Simulation summary

Q: What does r2SCAN give for orthorhombic Ir2RhW (space group No. 63)?
A: The density of states N(E) averaged over approximately E_F ± 0.4 eV is 0.606 states/eV per atom, the maximum zone-centre phonon frequency ω_max of the modelled cell is 225.2 cm⁻¹ and the formation energy referenced to the P63/mmc phases of WIr3 and WRh3 is -7.360 meV/atom.

Task: estimate the BEEF-vdW result for La3YO (space group Pm-3m).
Answer: density of states N(E) averaged over approximately E_F ± 0.4 eV 1.114 states/eV per atom, VRH shear modulus G 27.72 GPa, Hill Young's modulus E_H 70.56 GPa, stiffness matrix element C11 75.63 GPa, stiffness matrix element C12 39.78 GPa and stiffness matrix element C44 37.14 GPa

Q: What does HISS give for cubic CGe3Ta (space group No. 221)?
A: The density of states N(E) averaged over approximately E_F ± 0.4 eV is 0.538 states/eV per atom.

Task: estimate the r2SCAN+SOC result for trigonal ordered TiS0.4Se1.2Te0.4 (space group No. 156).
Answer: density of states N(E) averaged over approximately E_F ± 0.4 eV 0.380 states/eV per atom